Calculations on the etch step (*O)HfF3 + HCl(g) → *OH + HfClF3(g) (HCl breaking the last Hf-O back bond; once the site has reacted with 2 HF; Hf in place of the reacting Si atom; the site also has a dative bond to *OH) on α-cristobalite SiO2(101) with 4.9 single silanols per nm² (1.63 nm² cell) with r2SCAN+rVV10 (remark: the reference surface relaxed to a lower form) yield a change in supercell dipole along the outward surface normal, from the pre-reaction surface to the post-reaction surface free of gaseous products of 0.35 e Å. With HSE06 hybrid DFT, we obtain for an O vacancy that has trapped two H in amorphous In–Ga–Zn oxide of composition In:Ga:Zn = 1:4:1 (remark: a learned potential made the glass; not checked against measurements; the RPA puts such levels lower in energy) a std. dev. of the charge-state transition level ε(+2/0) over sites of 0.33 eV and a standard deviation over sites of the transition level ε(+2/0), including any exothermic hop at each charge of 0.26 eV. Calculations on a B atom (bonded to 4 H and B; one of 2 alike) of intact adsorbed B2H6 on bare (-111) surface of monoclinic HfO2 (θ = 0.76 nm⁻²) with PBEsol ΔSCF on r2SCAN+rVV10 geometries (remark: not checked against measurements; at best metastable, as a reacted form is lower) yield a B 1s binding energy shift relative to B bonded to 4 H and B in gas-phase B2H6 of -0.87 eV. Calculations on an inhibitor layer of pivalic acid (bound by tBuCOOH + NH2* → C5H9O2* + NH3) on amorphous Si3N4 surface with 4.3 NH2 nm⁻² and 4.3 NH nm⁻² (1.16 nm² supercell, coverage of 0.9 molecules/nm²) with r2SCAN+rVV10 (remark: one patch of a glass that a learned potential made; the slab has a lower form) yield a slab HOMO energy vs. vacuum of -4.62 eV and a slab CBM position on the absolute (vacuum) energy scale of -0.74 eV. Calculations on an O atom (bonded to 3 In; to 4 In without the defect; 2.38 Å from the defect) at an O vacancy holding two H (charge +2; as one H on metal and a hydroxyl; the missing O was bonded to 3 In; nearest metals In at 1.9 Å, In at 2.1 Å, In at 2.3 Å, In at 3.1 Å and Ga at 3.3 Å) in amorphous mixed oxide of indium, gallium and zinc in the atomic proportions 2:1:1 with r2SCAN meta-GGA (remark: such values missed their lab check; a learned potential made the glass) yield a ¹⁷O quadrupole coupling constant (C_Q) of 5.35 MHz and an asymmetry parameter of the nuclear quadrupole interaction of 0.24. With r2SCAN + Kubo-Greenwood on PBEsol geometries, we obtain for a random distribution of tantalum vacancies in TaSi2 (tantalum disilicide) (P6_222) (12.2 defects per 100 lattice sites, i.e. 37% of the Ta sublattice, static lattice, directionally averaged) (remark: not checked against measurements) a residual resistivity ρ0 of 187 μΩ-cm and a ρ_res/c (c = defect concentration) of 15 μΩ cm per % of sites. With HSE06-D3(BJ)//r2SCAN+rVV10, we obtain for the reaction O-H* + Mo(MeCp)(CO)2(NO) → O-Mo(CO)2(NO)* + MeCpH (Mo(MeCp)(CO)2(NO) = dicarbonyl(methylcyclopentadienyl)(nitrosyl)molybdenum) at a full inhibitor layer of (dimethylamino)trimethylsilane (bound by SiMe3(NMe2) + H* → SiC3H9* + C2H7N; 2.7 per nm²), less one molecule per cell, on amorphous Al2O3 with 7.2 OH per nm² (1.11 nm² cell) (remark: not checked against measurements; one patch of a glass that a learned potential made; the slab has a lower form) an energy change of reaction from isolated reactants to adsorbed products of 0.29 eV and an overall energy change of reaction from isolated reactants to isolated products of 0.94 eV. With optB88-vdW//rev-vdW-DF2, we obtain for CO_ad → Cad + O_ad on the (111) surface of Mo (remark: not checked against measurements) a ΔE of reaction with adsorbates at infinite separation of -0.90 eV. Calculations on gaseous TeHCl (name: chlorohydridotellurium) with ωB97M-V//ωB97X-D3(BJ) yield an AEA of 1.71 eV. Calculations on the conversion of HF and Si(OH)(GeH3)(SiH3)2 to SiF(OH)(SiH3)2 and GeH4 in an aqueous medium (1 M undissociated species in pure water, implicit solvent only) with r2SCAN-D4/SMD//B3LYP-D4 (remark: checked against only a few measurements; the continuum hydrates HF too weakly) yield a ΔG_rxn at 25 °C of -113.0 kJ/mol. With HSE06 hybrid DFT, we obtain for H_i in amorphous InGaZnO4 generated with a cooling rate of 270 K/ps (Fermi level at the conduction band edge, relative to ½H2) (remark: a learned potential made the glass; the activation energy is too high, to judge by measurements) a sample-to-sample σ of the lowest-site formation energy plus long-range migration barrier, q = +1 of 0.13 eV. With ωB97M-V/SMD//B3LYP-D4, we obtain for the aqueous cleavage of the Si-Si bond of SiH2(OH)-SiH2PH2 (a cluster model of phosphorus-doped silicon) by OH⁻ (3 additional explicit H₂O, etchant at 1 mol L⁻¹, associative reaction path) (remark: this method missed its lab check) an electronic energy ΔE of the prereaction complex referenced to the free reactants of -77.9 kJ/mol, a TS1 electronic energy relative to infinitely separated reactants (Si-O bond forming, 2 H transfers) of -36.9 kJ/mol, a ΔEel (separated reactants → INT1 adduct) of -61.4 kJ/mol, an E_elec of the Si–Si cleavage transition state TS2 relative to the sum of the isolated reactant energies of -59.4 kJ/mol, an electronic energy of the second intermediate (bond cleaved, new group on the central atom) relative to the separated reactants of -89.8 kJ/mol and a third-step (H transfer) transition-state electronic energy relative to the reactants at infinite separation of -64.6 kJ/mol. Calculations on N-doped amorphous In-Zn-O (one N_O, In:Zn = 2:1) (O site originally coordinated by four In atoms at 2.05, 2.10, 2.20 and 2.34 Å) with r2SCAN meta-GGA (remark: a learned potential made the glass; not checked against measurements, and a related check on crystals missed; one site in one model; in a larger cell the conduction band may take its electrons) yield an O-vacancy filling reaction energy vs. ½N2 (q_empty = 0, q_filled = -1, EF at CBM, favorable below zero) of 2.39 eV and an O-vacancy filling reaction energy vs. ½N2 (q_empty = +2, q_filled = -1, EF at CBM, favorable below zero) of 4.29 eV. Calculations on the etch reaction NiCl2(s) + 2 iPrOH(g) → Ni(OiPr)2(g) + 2 HCl(g) of crystalline NiCl2 (R-3m) with RPBE//r2SCAN+rVV10 (remark: only r2SCAN+rVV10 has a lab check's verdict) yield an overall energy of reaction per atom etched of 2.16 eV. With DFT (PBEsol), we obtain for the anatase polymorph of TiO2 with 1 Sc and 1 P incorporated substitutionally at Ti sites for every 8 formula units (configuration: lowest energy found, stress: zero, space group: Cm, axes: ideal anatase with a ≤ b) (remark: not checked against measurements; the cell is polar, so this may be a frozen ferroelectric's response; includes local shifts around the defects) a polarization estimated from nominal ionic charges of 13.1 μC/cm². Calculations on a Pca2_1 Hf0.5Zr0.5O2 (101) slab in vacuum (12 cation layers) (polarization along c, alternating Hf and Zr planes, 1 F⁻ adsorbed on the positive surface and as many O replaced by F on the negative surface per 37 Å² cell) with r2SCAN+rVV10 (remark: not checked against measurements) yield a cation interlayer distance d_1,2, counted from the positive polar face of 1.666 Å, a cation interlayer distance d_2,3, counted from the positive polar face of 1.827 Å, a cation interlayer distance d_3,4, counted from the positive polar face of 1.826 Å, a cation interlayer distance d_4,5, counted from the positive polar face of 1.813 Å, a cation interlayer distance d_5,6, counted from the positive polar face of 1.809 Å and a cation interlayer distance d_6,7, counted from the positive polar face of 1.818 Å. Calculations on (cyclopentadienyl)trimethoxohafnium adsorbed on H-terminated Si(100)-(2×1), one H per surface dimer atom (supercell area of 1.18 nm²) with rev-vdW-DF2//r2SCAN+rVV10 (remark: not checked against measurements) yield a molecular adsorption energy (negative if bound) of -0.52 eV. With ωB97X-D3(BJ), we obtain for gaseous CF2 (name: difluorocarbene) a centre-to-ligand C–F distance of 1.303 Å and a θ_F-C-F of 105 deg. Calculations on the CO2/Cu2O(111) adsorption system with a bare substrate (0.81 intact molecules per nm²) with r2SCAN+rVV10 (remark: distant slab atoms move, so it may depend on the cell's size; the surface is metastable, as it has a lower form) yield an adsorbate binding energy Eb (more negative = stronger binding) of -0.38 eV. With ωB97M-V//ωB97X-D3(BJ), we obtain for the decomposition of gaseous InCl3(PH3)⁻ (loosely associated fragments) into neutral InCl2(PH3) and the Cl⁻ anion (remark: not checked against measurements) a D(0 K) of 2.23 eV. With B2GP-PLYP-D3(BJ)//ωB97X-D3(BJ), we obtain for the gas-phase dissociative electron attachment e⁻ + GaMe2(iBu) → GaMe2 + iBu⁻ (remark: not checked against measurements) a minimum energy thermochemically required for the reaction at 0 K of 3.10 eV. Calculations on Zn–O cleavage by H3PO4(aq) in Zn(OH)(H2O)2–OIn(OH)2(H2O) (In, Ga, Zn or Sn oxide model cluster, e.g. for IGZO or ITO) (3 extra explicit H2O, [etchant] = 1 M, incoming ligand coordinates to the metal first) with ωB97M-V/C-PCM//B3LYP-D4 (remark: this method missed its lab check; the metal has fewer neighbors than in many solids, so may react far more easily than its film; the metal may hold too few waters; ωB97M-V's barriers on metals are below measured ones; forms with a further bridge, which can be much lower, were left out) yield a ΔG‡ at 25 °C (maximum rise in G from the reactants or any prior minimum) of 25.6 kJ/mol and a log10(k_Eyring/s⁻¹) per bond at 25 °C with 1 mol/L etchant of 8.3. With PBEsol + Boltzmann transport, we obtain for CuAu3 (Pm-3m) (remark: the same calculation in r2SCAN missed its lab check) a ρph(295 K) of 4.83 μΩ-cm, a ρph(373 K) of 6.09 μΩ-cm and a ρph(673 K) of 10.5 μΩ-cm. Calculations on Al on Ga's site next to interstitial N in wurtzite GaN (P63mc) (charge -1, C1 symmetry, local vibrational mode: the 6th highest of 8, in a phonon gap) with r2SCAN meta-GGA yield a fraction of the mode's kinetic energy on one N atom 1.49 Å from the defect N atom of 0.29, a mode kinetic energy fraction on the defect N of 0.28, a mode kinetic energy fraction on the defect Al of 0.15, a fractional contribution to the mode kinetic energy from a Ga neighbour 1.81 Å away from the N of the defect of 0.05, a normalized kinetic energy distribution (KED) weight in the mode for a neighboring N atom 1.93 Å away from the defect's Al of 0.02 and an inclination to the c axis of the motion of the nitrogen atom in the defect of 6 deg. Calculations on near-interface Sn_Zn plus H in an a-Al2O3/a-InGaZn4O7 stack (0.3 Å deep in a-InGaZn4O7, measured from interface 1) with r2SCAN meta-GGA (remark: one site in one model; its depth differs with its charge; not checked against measurements) yield a passivation reaction energy at the midgap Fermi level of amorphous InGaZn4O7, chemical potential set by H2 molecules (negative if exothermic) of -0.98 eV. Calculations on the reaction AlH(N(CH3)2)2* → AlH(N(CH3)2)* + N(CH3)2* on Al/Ni-terminated NiAl(110) with optB88-vdW//rev-vdW-DF2 (remark: this method puts whole depositions too far uphill) yield a ΔE of reaction with adsorbates at infinite separation of 0.68 eV. Calculations on gaseous Ru(O2CH)3 (name: tris(formato)ruthenium) with binary-encounter-Bethe (BEB) theory on Hartree-Fock orbitals with an ωB97M-V threshold (remark: not checked against measurements; its ionization threshold is unsure; Hartree-Fock's electronic state may differ from DFT's) yield an electron-impact TICS at 10 eV of 0.0531 Å², an electron-impact TICS at 12 eV of 0.235 Å², an electron-impact TICS at 15 eV of 0.966 Å², an electron-impact TICS at 20 eV of 3.55 Å², an electron-impact TICS at 30 eV of 8.85 Å² and an electron-impact TICS at 50 eV of 14.3 Å². With optB88-vdW//rev-vdW-DF2, we obtain for cyclopentadienyl formation on Co(0001) via cyclo[CH(O)CHCHCHCH]* → C5H5* + O* (remark: not checked against measurements) a ΔE of reaction with adsorbates at infinite separation of -1.17 eV. Calculations on the aqueous cleavage of the Si-N bond of SiF3-NHSiH3 (a cluster model of silicon nitride) by F⁻ (1 further explicit water, etchant at 1 mol/L, associative path) with DLPNO-CCSD(T)/CBS//B3LYP-D4 plus ωB97M-V/SMD solvation (remark: this method missed its lab check; with so few waters the separated reactants lie too high, so the etchant seems too reactive) yield a Gibbs free energy of the product complex relative to the separated reactants at 25 °C of -91.2 kJ/mol. With HSE06+rVV10 on r2SCAN+rVV10 geometries, we obtain for isolated rhenium atom on a free-standing hexagonal BN monolayer with a quadruple vacancy, formed by removing one N atom and the three atoms bonded to it (adatom binding site, substrate supercell of 68 atoms) an ε_HOMO relative to E_vac on the atom's side of -6.32 eV and an absolute LUMO level on the vacuum scale, atom side of -5.45 eV. With ωB97M-V//ωB97X-D3(BJ), we obtain for gaseous MgCp2 (name: bis(cyclopentadienyl)magnesium) a C 2p character of the orbital vacated on vertical ionization of 99 % and a root-mean-square radius of the orbital emptied on vertical ionisation of 2.5 Å. Calculations on O2 as a molecular interstitial in an amorphous oxide with cation composition In:Ga = 1:2 (sites beside voids, averaged) with DD-PBE0 (remark: a learned potential made the glass; not checked against measurements, and a related check on crystals missed) yield a (0/-2) transition level below the conduction band of 1.23 eV, a (0/-1) acceptor level below the conduction band of 1.39 eV and a (-1/-2) double acceptor level below the conduction band of 1.07 eV.